{"formula": "HfI3", "sg": "P-31m, no. 162", "case": "neutral vacancy on the hafnium sublattice, periodic cell with 24 atoms", "xc": "PBE0", "theoretical largest spacing between adjacent energy levels near the Fermi level [eV]": 2.241, "theoretical energy gap between occupied and unoccupied states [eV]": 2.241}
{"formula": "ZrTe2S6", "sg": "C2/m", "case": "Bi substituting for Te, 1 in 6", "xc": "HSE06+D3(BJ)", "theoretical largest spacing between adjacent energy levels near the Fermi level [eV]": 1.417, "theoretical energy gap between occupied and unoccupied states [eV]": 0.000}
{"formula": "In8Te3Se3S2", "sg": "Pm", "case": "neutral S-on-Se antisite (site 3 of 3), 32-atom cell", "xc": "HSE06+D3(BJ)", "theoretical largest spacing between adjacent energy levels near the Fermi level [eV]": 1.131, "theoretical energy gap between occupied and unoccupied states [eV]": 1.131}
{"formula": "pyrite-type SiN2", "case": "ruthenium atom occupying a silicon lattice site, 25% Ru substitution", "xc": "GGA-PBEsol", "theoretical largest spacing between adjacent energy levels near the Fermi level [eV]": 2.677, "theoretical energy gap between occupied and unoccupied states [eV]": 0.000}